We ran rev-vdW-DF2 on CH2NH2 adsorbed on Si-terminated ZrSi2(021) (axes c < a < b) and found that its shortest bond from adsorbate C to surface Si is 1.93 Å, its shortest bond from adsorbate N to surface Zr is 2.40 Å, its C-H bond length within the adsorbate is 1.10 Å, its C-N bond length within the adsorbate is 1.49 Å and its N-H bond length within the adsorbate is 1.03 Å.